{"formula": "FeNi9Pd2", "sg": "P4/mmm", "xc": "PBEsol", "volume [Å^3/atom]": 11.2}
{"formula": "orthorhombic Mn₂Co₃Au₃", "sg": "Pmmm, #47", "xc": "SOGGA11", "net magnetization [μB/atom]": 1.52}